Computed values

formula	symmetry	case	method	remark	formation enthalpy [eV]
In2Al4P5Sb	P3m1	neutral aluminum-site vacancy (site 4 of 4), 36-atom cell, from the pure elements	DFT-PBEsol	doubtful	4.31